DFT results

Compound & Space group & Theory & Volume per atom [Å3/atom] \\
\hline
Li2SnO3 (lithium stannate) & Cmmm & SevenNet-0 (machine-learned potential) & 10.8 \\
trigonal Ge2Bi2Te5 & - & r²SCAN+rVV10 & 31.1 \\